First-principles data

With r²SCAN, we obtain for an O atom (bonded to 2 In and 1 Zn; 2.68 Å from the defect) at interstitial H (charge -1; as H on metal; nearest metals Zn at 1.6 Å, Zn at 1.7 Å, In at 3.2 Å, In at 3.2 Å and Ga at 3.3 Å) in amorphous form of InGaZnO$_4$ (remark: not checked against measurements; a learned potential made the glass; usually not the lowest form at this charge; without the cell's charged background, about 0.2 eV higher per unit of positive charge; with the core hole its sign may differ) an initial-state O 1s binding-energy shift (relative to its element's mean in the defect-free film) of -0.23 eV and an initial-state O 1s binding-energy shift (relative to the same atom without the defect) of 0.04 eV.